Computed values

amorphous InGaZnO4, O atom (bonded to 1 In and 2 Ga; 3.62 Å from the defect) at interstitial H (charge +1; as a hydroxyl; nearest metals Ga at 2.4 Å, Zn at 2.6 Å, Ga at 2.6 Å, Ga at 3.1 Å and Zn at 3.1 Å) by HSE06 on r2SCAN geometries (remark: such values missed their lab check; a learned potential made the glass) => quadrupole coupling C_Q of ¹⁷O 4.37 MHz